Calculated properties

Task: estimate the rev-vdW-DF2 with spin-orbit coupling result for a 6-layer stack of BN in Ab Bc Ab Ca Bc Ca stacking (sites lettered from the bottom, anions in capitals) (remark: not checked against measurements).
Answer: CBM weight on layer 5 from the bottom 3 % and CBM weight on layer 6 from the bottom 0.00 %

Q: What does r2SCAN+rVV10 give for a WS$_{2}$ 6-layer with stacking sequence AbA/BcB/CaC/BcB/CaC/AbA (sites lettered from the bottom, anions in capitals) (remark: not checked against measurements)?
A: The CBM weight on layer 5 from the bottom is 11 % and the CBM weight on layer 6 from the bottom is 2 %.